Calculated properties

Compound	Symmetry	Functional	Formation energy [eV/atom]
monoclinic Tl2Hg3S4 (thallium mercury sulfide)	C2/c, monoclinic	HSE06 hybrid DFT	-0.29